Computed values

PET-OMat-S (machine-learned potential) run on rock-salt YN in Fm-3m finished: longitudinal wave velocity of the polycrystalline aggregate = 7.336 km s⁻¹, polycrystalline transverse sound velocity = 4.526 km s⁻¹, θ_D^el = 606.2 K